compound	symmetry	functional	result
Co6IrPt	P-6m2, no. 187	r2SCAN	elastic constant (C11) 359 GPa; elastic constant (C12) 210 GPa; elastic constant (C13) 148 GPa; elastic constant (C33) 429 GPa; elastic constant (C44) 89.1 GPa
BaCu2P4	Fddd, no. 70	r2SCAN	elastic constant (C44) 39.2 GPa; elastic constant (C55) 58.5 GPa; elastic constant (C66) 37.0 GPa